Computed values

When the cesium rubidium palladium fluoride CsRbPdF₄ (Pmmm) is calculated with HSE06 hybrid DFT, the V/N is 23.6 Å3/atom. When Li₂ScTlS₂Se₂ (P1) (-0.75% [010] uniaxial strain) is calculated with r2SCAN meta-GGA, the V/N is 25.0 Å3/atom.